{"formula": "rhombohedral Ru5Nb2", "sg": "No. 166", "xc": "PBEsol", "bulk elastic modulus [GPa]": 274}
{"formula": "rhombohedral Sc2SbS", "sg": "No. 166", "xc": "SevenNet-l3i5 (machine-learned potential)", "bulk elastic modulus [GPa]": 89}
{"formula": "Hf2VGe2", "sg": "P4/mbm", "xc": "PBEsol", "bulk elastic modulus [GPa]": 158}
{"formula": "tetragonal Ag2Co4TaTi", "sg": "No. 115", "xc": "MACE-MPA-0 (machine-learned potential)", "bulk elastic modulus [GPa]": 173}
{"formula": "orthorhombic Co5W", "sg": "No. 65", "xc": "r2SCAN", "bulk elastic modulus [GPa]": 235}
{"formula": "tetragonal PbPd6La", "sg": "No. 123", "xc": "r2SCAN", "bulk elastic modulus [GPa]": 130}
{"formula": "Sr2TiIrO6", "sg": "C2/m", "xc": "PBEsol", "bulk elastic modulus [GPa]": 193}
{"formula": "RuPd3Ir2Si3", "sg": "Amm2", "xc": "PET-OMat-S (machine-learned potential)", "bulk elastic modulus [GPa]": 208}